1. Ge2 Hf1 O9 Sr3 (space group P3̄m1): r2SCAN meta-GGA magnitude of e²qQ/h at the Ge site 2.42 MHz, Ge NQR frequency ν_NQR (highest line) 0.403 MHz
2. Pd8 Sc1 Ti2 (space group C2/m): r2SCAN meta-GGA ρλ along the worst axis 30.0 ×10⁻¹⁶ Ω m²
3. MnPtTe4 (space group C2/m): r2SCAN+rVV10 ρλ along the worst axis 39.2 ×10⁻¹⁶ Ω m²
4. Bi1 In1 O2 (space group P6₃/mmc): r2SCAN meta-GGA B_0 126 GPa
5. Ca3 Mg1 Sr2 (space group Cmmm): r2SCAN meta-GGA elastic modulus c11 28.5 GPa, elastic modulus c12 6.8 GPa, elastic modulus c13 14.9 GPa, elastic modulus c22 25.2 GPa, elastic modulus c23 15.3 GPa, elastic modulus c33 21.1 GPa
6. Sc11Pt4In9 (space group Cmmm): r2SCAN meta-GGA theoretical band gap E_g 0.00 eV
7. K2FeF5 (space group C2/m): r2SCAN+U shifted to the HSE06 gap n_∞ 1.48, high-frequency dielectric constant ε_∞ 2.19, refractive index at 589 nm 1.49, static electronic birefringence 0.013, birefringence Δn at 589 nm 0.014, Abbe number 53
8. NaBaP₃O₉·3H₂O (space group P1̄): r2SCAN shifted to the HSE06 gap lowest photon energy with direct absorption coefficient α_dir ≥ 1 μm⁻¹ 7.86 eV, theoretical energy difference ΔE (absorption onset minus band gap) 0.64 eV, lowest photon energy with direct absorption coefficient α_dir ≥ 10 μm⁻¹ 8.97 eV, direct contribution to the absorption coefficient at 589 nm 0.00 per μm, ideal PCE at 0.5 μm absorber thickness (direct transitions only) 0.0 %
9. Au2 Mg1 Sc1 Zn2 (space group P3̄m1): r2SCAN meta-GGA interband ε_2 at 0.5 eV 61, interband ε_2 at 0.75 eV 43, interband ε_2 at 1 eV 26, interband ε_2 at 1.25 eV 15, interband ε_2 at 1.5 eV 12, interband ε_2 at 2 eV 11
10. MgIrAuZn (space group Pmmm): r2SCAN meta-GGA ratio of absorption cross-section to particle volume for a small sphere suspended in water at wavelengths of 400 to 700 nm 17 μm²/μm³, ratio of absorption cross-section to particle volume for a small sphere suspended in water at wavelengths of 700 to 1350 nm 5.9 μm²/μm³
11. ordered AuI₀.₅Br₀.₅ (space group P2/c): r2SCAN+rVV10 number of 5d electrons per gold atom in filled states 9.7, occupied Au 5d band center relative to the valence band maximum -2.88 eV, number of 5p electrons per iodine atom in filled states 5.1, occupied I 5p band center relative to the valence band maximum -2.83 eV, number of 4p electrons per bromine atom in filled states 5.3, occupied Br 4p band center relative to the valence band maximum -3.28 eV
12. C1 N5 Ti6 (space group C2/m): r2SCAN meta-GGA (remark: metallic, and in good metals electrons carry most of the heat) carrier thermal conductivity at 300 K according to the Wiedemann–Franz law 37 W/mK, B/G 1.41, longitudinal acoustic velocity 10.3 km/s, speed of sound (transverse waves) 6.20 km/s, v_m 6.85 km/s, θ_Debye 960 K, κ_min 2.8 W/mK
13. Ba1 Cu2 Se2 (space group P3̄m1): r2SCAN meta-GGA energy above hull (E_hull) 88 meV/atom, atomization energy per atom 3.94 eV atom⁻¹, mass per unit volume 6.18 g/cm³
14. ZrVCr (space group Imma): r2SCAN meta-GGA nearest-neighbour spacing d(Cr–Cr) 2.55 angstrom, nearest-neighbour spacing d(V–V) 2.59 angstrom, nearest-neighbour Zr–V distance 3.01 angstrom
15. Au1 Mn3 Ti4 (space group P4/mmm): r2SCAN meta-GGA atomic volume 14.5 A^3/atom
16. Mg2AuZn (space group P4/mmm): r2SCAN meta-GGA atomic volume 17.4 A^3/atom
17. YbMgCdP2 (space group P3m1): r2SCAN meta-GGA DOS effective mass m_d* of the conduction band 1.2 m_0, effective density of states for electrons at T = 300 K 3.1e+19 per cm³, energy separation to the next conduction band 1.21 eV, hole eff. mass 3.8 m_0, m*_DOS,h 5.5 m_0, effective DOS N_v (T = 300 K) 3.2e+20 per cm³
18. Ba3Zn2In2 (space group C2/m): r2SCAN meta-GGA average Ba Bader charge 1.14 e, average Zn Bader charge -0.63 e, average In Bader charge -1.08 e
19. Mg3(BO3)2 (space group Pnnm): r2SCAN meta-GGA nearest-neighbour B–O distance 1.37 angstrom, nearest-neighbour Mg–O distance 2.05 angstrom
20. Cr1 F5 Sn1 (space group Immm): r2SCAN+U magnetic moment 0.00 μ_B/atom
21. Ag3 Al1 Ca3 (space group C2/m): r2SCAN meta-GGA ρλ along the worst axis 35.5 ×10⁻¹⁶ Ω m²
22. F7 Pr1 Pt1 (space group P2₁/c): r2SCAN meta-GGA mean Bader basin volume V_Bader of Pr 16.5 Å^3, mean Bader basin volume V_Bader of Pt 12.2 Å^3, mean Bader basin volume V_Bader of F 14.9 Å^3
23. Ra2AcTaO6 (space group C2/m): r2SCAN + spin-orbit coupling spin splitting ΔE_VB 0.00 meV, valence-band linear Rashba/Dresselhaus spin-splitting coefficient 0.00 eV Å, SOC-induced conduction-band spin splitting 0.00 meV, k-linear conduction-band spin-splitting coefficient 0.00 eV Å
24. Ga4 Ru3 Y2 (space group Fmmm): r2SCAN meta-GGA DOS at the Fermi level 0.56 per eV per atom
25. Br6 In1 Rb1 U1 (space group P3̄1c): r2SCAN+U average Rb Bader charge 0.88 e, average In Bader charge 0.77 e, average U Bader charge 2.26 e, average Br Bader charge -0.65 e
26. Ge6 Mg3 P8 (space group P4₃32): r2SCAN meta-GGA ΔE_f -0.28 eV atom⁻¹
27. Al1 Fe2 Hf2 Ir2 Zn1 (space group P4̄m2): r2SCAN meta-GGA atomic volume 15.1 A^3/atom
28. Mg2CrNb2O8 (space group C2/c): r2SCAN+U VB1–VB2 splitting in the spin channel of the VBM 1.24 eV
29. Cr1 Ni2 Se6 (space group C2/m): r2SCAN+rVV10 magnitude of e²qQ/h at the Cr site 2.75 MHz, Cr NQR frequency ν_NQR (highest line) 1.45 MHz
30. Al1 In2 Pt9 (space group P4/mmm): r2SCAN meta-GGA ΔE_f -0.53 eV atom⁻¹
31. Sr3Pd6Sb5 (space group Pmmn): r2SCAN meta-GGA DOS at the Fermi level 0.40 per eV per atom
32. CaRu2GeC (space group Cmcm): r2SCAN meta-GGA DOS at the Fermi level 0.71 per eV per atom